tetragonal ordered In0.5Al0.5P (space group P-4m2, No. 115), Pt substituting for Al (PtAl) by HSE06 → nearest-neighbor Pt-P distance (charge state +1) 2.31 angstrom, off-center distance of the Pt dopant, charge state +1 0.24 angstrom, nearest-neighbor Pt-P distance (charge state 0) 2.33 angstrom, off-center distance of the Pt dopant, charge state 0 0.20 angstrom, nearest-neighbor Pt-P distance (charge state -1) 2.36 angstrom, off-center distance of the Pt dopant, charge state -1 0.01 angstrom